Within MACE-MPA-0 (machine-learned potential), a (11-20) slab of titanium(II) sulfide (TiS) (space group P-6m2, hexagonal) (8.0 Å film) is found to have a surface energy of 1.37 J/m2.
Experiment gives CuGaSe2 (I-42d) an electron affinity of 4 eV. the chalcopyrite copper gallium selenide(110) surface (space group I-42d, tetragonal) (4.0 Å film) was studied in PBE+D3(BJ), where its electron affinity equals 3.52 eV.
A gallium-for-germanium substitution in a sheet of GeBiSbTe4 (1 in 4) was studied in DFT (PBE) (remark: doubtful), where its work function equals 4.62 eV.
A (001) slab of zinc tin trioxide (ZnSnO3) (space group C2/m, monoclinic) (17.6 Å film) was studied in r2SCAN meta-GGA, where its electron affinity equals 5.99 eV.
the C40 vanadium disilicide(0001) surface (8.4 Å film) was studied in DFT-LDA (remark: doubtful: it includes the strain energy of another functional's geometry), where its surface energy equals 2.54 J/m2.
A sheet of HfSn4S10 (space group C2/m) (2 layers) was studied in r2SCAN+rVV10 (remark: doubtful: the k-mesh, or the interpolation on it, may be too coarse), where its hole mass (harmonic mean over directions) equals 2.096 m_e.
An arsenic-for-germanium substitution (next to 3 Ag and 6 Sc) in ScAgGe (space group P-62m, hexagonal) (1 in 9) was studied in DFT (PBEsol), where its lattice constant a equals 6.808 Å, its lattice constant c equals 4.002 Å, its mean distance from the doped site to its 9 nearest neighbours equals 2.788 Å and its change in volume per atom equals -0.015 %.
A phosphorus-for-oxygen substitution (site 2 of 3) in epsilon-molybdic oxide (1 in 24) was studied in r2SCAN meta-GGA (remark: doubtful: it includes the strain energy of another functional's geometry), where its substitution energy equals 4.67 eV.
As measured, BaO (Fm-3m) has a band gap of 4.2 eV (single crystal). rocksalt barium monoxide (space group Fm-3m, cubic) was studied in r2SCAN+D3(BJ), where its calculated band gap equals 2.46 eV.
A tungsten-for-molybdenum substitution (site 2 of 2) in Hf2Nb2Mo2C5 (space group Cm, monoclinic) (25% W) was studied in DFT (PBEsol), where its density of states within about 0.4 eV of the Fermi level equals 0.346 states/eV per atom.
Within DFT (PBEsol), Ga2AlSbAs2 (space group Imm2) is found to have an energy of formation of -0.24 eV/atom.
the TiVO4(100) surface (space group I-4m2, tetragonal) (3.8 Å film) was studied in DFT (PBEsol) (remark: doubtful: it includes the strain energy of another functional's geometry), where its surface energy equals 0.60 J/m2.
the CuPt-type In0.5Ga0.5P(11-20) surface (4.1 Å film) was studied in HSE06@PBE, where its ionization energy equals 5.96 eV.
The neutral aluminum vacancy (site 1 of 4) in WPt6Al6 (space group Cm, monoclinic) (26-atom cell, from the pure elements) was studied in PET-OMat-S (machine-learned potential), where its defect formation energy equals 1.84 eV.
Within PBE0@PBE, the GeSiN2O(100) surface (space group P2_1, monoclinic) (4.8 Å film) is found to have an ionization energy of 8.23 eV.
Within DFT (PBEsol), the γ-cuprous chloride(110) surface (9.4 Å film) is found to have a mean distance to the nearest neighbour of 2.256 Å, a distance between the film's outermost nuclei of 7.923 Å and a shortest distance between two atoms of 2.226 Å.
Within revPBE, the RhCo(11-20) surface (space group P-6m2, hexagonal) (4.0 Å film) is found to have a density of states within about 0.2 eV of the Fermi level of 1.304 states/eV per atom, a spin polarisation near the Fermi level of -26.93 % and a largest spin moment on one atom of 2.106 μB.
Within DFT (PBE), a neutral Ge vacancy (site 6 of 7) in Ge7Si (space group P3m1) (32-atom cell) is found to have a calculated gap between filled and empty levels of 0.000 eV.
The (11-20) surface of Co2NiSi6 (space group P-3m1) (3.8 Å film) was studied in r2SCAN+rVV10, where its calculated band gap equals 0.00 eV.
Within rev-vdW-DF2, Zr substituting for Ta (next to 7 Ge and 3 Si) in Ta3Ge5Si (space group C2) (1 in 9) is found to have a density of states within about 0.4 eV of the Fermi level of 0.306 states/eV per atom.
A neutral B vacancy (7-fold site) in alpha-B (space group R-3m) (48-atom cell, from the pure elements) was studied in DFT (PBE) (remark: doubtful: it includes the strain energy of another functional's geometry), where its defect formation energy equals 3.14 eV.
Within PBE+D3(BJ), a two-dimensional crystal of ordered CuS0.5Te0.5 (space group P4mm, tetragonal) (2 layers) is found to have a density of states within about 0.2 eV of the Fermi level of 0.637 states/eV per atom.
Within DFT (PBEsol), the ordered Hf0.5Zr0.5(11-20) surface (space group P-6m2, hexagonal) (6.4 Å film) (remark: doubtful: it includes the strain energy of another functional's geometry) is found to have a surface energy of 1.93 J/m2.
the SnGe2SeTe2(11-20) surface (space group P3m1, trigonal) (4.1 Å film) was studied in DFT-LDA, where its surface energy equals 0.37 J/m2.